{"formula": "Mn2Ga2Ge", "sg": "P-3m1", "case": "(10-10) surface, 3.5 Å film", "xc": "PET-OMat-S (machine-learned potential)", "surface energy [J/m²]": 1.37}
{"formula": "Hf2WSi3C6", "sg": "P3m1, #156", "case": "neutral C-on-Si antisite defect (site 2 of 3), 36-atom cell", "xc": "PBEsol", "density of states within about 0.4 eV of the Fermi level [states/eV per atom]": 0.222}
{"formula": "Bi10Te3", "sg": "R-3m, #166", "case": "neutral Bi vacancy (site 2 of 5), 52-atom cell, Bi-rich", "xc": "LDA", "remark": "doubtful: it includes the strain energy of another functional's geometry", "defect formation energy [eV]": 1.90}
{"formula": "HgBr2", "sg": "P-3m1, #164", "xc": "r²SCAN+D3(BJ)", "lattice constant a [Å]": 4.056, "lattice constant c [Å]": 6.261}
{"formula": "(110) TaCo surface", "sg": "Cmcm, #63", "case": "4.2 Å film", "xc": "r²SCAN", "density of states within about 0.2 eV of the Fermi level [states/eV per atom]": 0.962}
{"formula": "CdZnSeTe", "sg": "Cc", "xc": "MS-PBEl", "calculated smallest direct gap [eV]": 1.031}
{"formula": "Y4CuIn", "sg": "P21/m", "case": "(010) surface, 10.4 Å film", "xc": "r²SCAN+SOC", "density of states within about 0.2 eV of the Fermi level [states/eV per atom]": 1.081}
{"formula": "Sr2HgO2Br2", "sg": "C2/m", "case": "neutral Hg vacancy, 28-atom cell", "xc": "HSE06", "calculated widest gap near the Fermi level [eV]": 2.554, "calculated gap between filled and empty levels [eV]": 2.554, "net spin moment of the cell [μB]": 2, "largest spin moment on one atom [μB]": 0.904}
{"formula": "Ca2MgAu3Al4", "sg": "C222, #21", "case": "substitutional Sn on the Al site (site 3 of 3), 1 in 12", "xc": "r²SCAN", "density of states within about 0.4 eV of the Fermi level [states/eV per atom]": 0.466}
{"formula": "breathing pyrochlore CuInCr4S8", "case": "substitutional Cl on the S site (next to 3 Cr and 1 In), 1 in 16", "xc": "r²SCAN", "substitution energy [eV]": 0.58}
{"formula": "MgNiSi", "sg": "Pnma, #62", "xc": "r²SCAN", "energy of formation [eV per atom]": -0.43}
{"formula": "(100) YTi2Al4 surface", "sg": "I4/mmm, #139", "case": "3.4 Å film", "xc": "HISS", "calculated band gap [eV]": 0.00}
{"formula": "NbPt6Sn", "sg": "P4/mmm, #123", "case": "neutral Pt-on-Sn antisite defect, 32-atom cell, from the pure elements", "xc": "r²SCAN", "defect formation energy [eV]": 0.44}
{"formula": "(110) ScAg4 surface", "sg": "I4/m, #87", "case": "13.8 Å film", "xc": "AM05", "work function [eV]": 3.99}
{"formula": "PtNi5", "sg": "P-3m1", "case": "(10-10) surface, 4.4 Å film", "xc": "MEAM (force field)", "surface energy [J/m²]": 1.73}
{"formula": "WMo3Se7Te", "sg": "Pm, #6", "case": "neutral H interstitial defect, 24-atom cell", "xc": "HSE06+D3(BJ)", "calculated widest gap near the Fermi level [eV]": 0.932, "calculated gap between filled and empty levels [eV]": 0.000}
{"formula": "(100) Mn2Fe surface", "sg": "C2/m, #12", "case": "8.6 Å film", "xc": "PBEsol", "remark": "doubtful", "work function [eV]": 4.40}
{"formula": "Sc2AlN", "sg": "P63/mmc, #194", "case": "substitutional C on the N site, 25% C", "xc": "HSE06", "density of states within about 0.4 eV of the Fermi level [states/eV per atom]": 0.370}
{"formula": "Ta2Te3", "sg": "P21/m, #11", "xc": "HSE06", "calculated band gap [eV]": 0.00}
{"formula": "(100) B19 TiAu martensite surface", "case": "9.2 Å film", "xc": "PET-OMat-S (machine-learned potential)", "surface energy [J/m²]": 1.41}
{"formula": "CoPt2Cu", "sg": "R-3m, #166", "xc": "PBEsol", "lowest optical phonon at the zone centre (negative if imaginary) [cm⁻¹]": 61.65}
{"formula": "Tl4Br3At", "sg": "Cmmm, #65", "xc": "r²SCAN+rVV10", "calculated widest gap near the Fermi level [eV]": 2.126, "calculated gap between filled and empty levels [eV]": 2.126}
{"formula": "KMgBi", "sg": "P4/nmm, #129", "case": "neutral K vacancy, 24-atom cell", "xc": "PBEsol", "remark": "doubtful", "net spin moment of the cell [μB]": 0.156, "largest spin moment on one atom [μB]": 0.011}
{"formula": "Cs2LiTlCl6", "sg": "Fm-3m, #225", "case": "neutral Cl vacancy, 30-atom cell", "xc": "r²SCAN", "remark": "doubtful", "net spin moment of the cell [μB]": 1}